Simulation summary

Q: What does r2SCAN give for the Fe–Be complex (Fe_Ga–Be_i) in wurtzite gallium(III) nitride (charge +2, Cs symmetry, local vibrational mode: the 2nd highest of 5)?
A: The share of the mode's kinetic energy (on the defect's Be) is 0.62, the share of the mode's kinetic energy (on an N 1.68 Å from the defect's Be, the higher in share of 2 such) is 0.11, the share of the mode's kinetic energy (on an N 1.68 Å from the defect's Be, the lower in share of 2 such) is 0.10 and the angle of the motion from the c axis (for the defect's Be) is 90 degrees.